First-principles data

SrAg₂Zn₂ (100) in P4/nmm, no. 129, 6.7 Å film | PBEsol | specific surface energy 0.8 J/m²
TiCo₂P₂ (112̄0) in P3̄m1, no. 164, 5.4 Å film | PBEsol | specific surface energy 2.2 J/m²
Ti₃C₂N (010) in Immm, no. 71, 6.4 Å film | r2SCAN | specific surface energy 1.7 J/m²
La4YGa5 in P4/mmm, (110) surface, 5.2 Å film | r2SCAN | specific surface energy 0.9 J/m²
VNiGa (110) in I4mm, no. 107, 7.5 Å film | PBEsol | specific surface energy 2.0 J/m²
BaCu in R-3m, (11-20) surface, 4.4 Å film | SevenNet-l3i5 (machine-learned potential) | specific surface energy 0.4 J/m²
Cd₆S₂Se₃Te (101̄0) in P31m, no. 157, 12.9 Å film | Stillinger-Weber (force field) | specific surface energy 0.8 J/m²
HgS (110) in P4₂/mnm, no. 136, 12.7 Å film | r2SCAN | specific surface energy 0.2 J/m²
TaRh₂ (001) in Pnma, no. 62, 12.3 Å film | HSE06 (remark: doubtful: it includes the strain energy of another functional's geometry) | specific surface energy 2.5 J/m²
Mg3ZnGa4 in Immm, (100) surface, 4.5 Å film | PBEsol | specific surface energy 0.7 J/m²
Pb₂HgS₃ (100) in C2/m, no. 12, 12.0 Å film | LDA (remark: doubtful: it includes the strain energy of another functional's geometry) | specific surface energy 0.4 J/m²
UIrSi₃ (100) in I4mm, no. 107, 4.1 Å film | MS0 (remark: doubtful: it includes the strain energy of another functional's geometry) | specific surface energy 1.4 J/m²